Calculated properties

- Sc in place of Ti at the interface of C54-TiSi2(311) on Si(111), 1.3×10¹⁴ per cm²: HSE06 (remark: an idealized interface; the same calculation in r2SCAN failed its lab check) n-type Schottky barrier ΦBn 0.34 eV, ΦBp 0.81 eV
- Pd in contact with 3C-SiC(100): r2SCAN with HSE06 band edges (remark: this method failed its lab check) electron injection barrier 0.82 eV, hole injection barrier 1.40 eV; vs observed: Pd on SiC (3C): Schottky barrier for electrons = 0.92 eV (film, (100) face, grown on Si, C-V)
- NiSi in contact with Si(110), with Sb segregation: r2SCAN with HSE06 band edges (remark: this method failed its lab check) electron injection barrier 0.37 eV, hole injection barrier 0.75 eV
- Er3Si5 in contact with Si(111), with Cl segregation: r2SCAN with HSE06 band edges (remark: this method failed its lab check; 4f levels left out) electron injection barrier 0.39 eV, hole injection barrier 0.73 eV
- P6_3/mmc Ti3AlC2(0001) on top of Pnma GdAlO3(110): r2SCAN+rVV10 with HSE06 band edges (remark: this method failed a lab check: a barrier's change between two metals on one substrate; 4f levels left out) electron injection barrier 2.74 eV, hole injection barrier 4.10 eV
- film of Bi(0001) on Si2N2O(010) (sinoite structure): r2SCAN+rVV10 with HSE06 band edges electron injection barrier 3.90 eV
- PtGe in contact with c-BN(001): r2SCAN with HSE06 band edges (remark: this method failed its lab check) electron injection barrier 3.14 eV, hole injection barrier 2.64 eV
- Pd2Ga on 3C-SiC(110): r2SCAN with HSE06 band edges (remark: this method failed its lab check) electron injection barrier 0.69 eV, hole injection barrier 1.53 eV